Formula  Symmetry  Method  Remark  Bulk over shear modulus  Longitudinal sound speed [km/s]  Transverse sound speed [km/s]  Mean sound speed [km/s]  Debye temperature [K]  Minimum lattice thermal conductivity [W/(m K)]
triclinic Mn₃Cr₂Sn(PO₄)₆  P1, No. 1  r²SCAN+U  -  3.02  7.42  3.56  4.00  520  1.5
CrRh6Cu  P4/mmm  r2SCAN  metallic, and in good metals electrons carry most of the heat  1.93  5.99  3.32  3.70  463  1.2
monoclinic C₃H₁₀Br₃NSn  P2₁, No. 4  r²SCAN+rVV10  -  2.08  2.49  1.35  1.51  188  0.51
rhombohedral CuAu₄Al₂  R3̄m, No. 166  r2SCAN  metallic, and in good metals electrons carry most of the heat  4.29  3.64  1.53  1.74  203  0.58
orthorhombic lithium tartrate  C222₁, No. 20  r²SCAN+rVV10  -  2.45  5.37  2.76  3.09  438  1.4
monoclinic AgPdP₂O₇  C2, No. 5  r2SCAN  -  2.77  5.92  2.92  3.28  426  1.2
hexagonal Mg₂Zr₃Au₃  P6₃/mcm, No. 193  r2SCAN  metallic, and in good metals electrons carry most of the heat  2.23  4.28  2.27  2.54  279  0.67
triclinic MnTi₅Te₁₀  P1̄, No. 2  r²SCAN+rVV10  metallic, and in good metals electrons carry most of the heat  1.42  3.44  2.07  2.29  229  0.48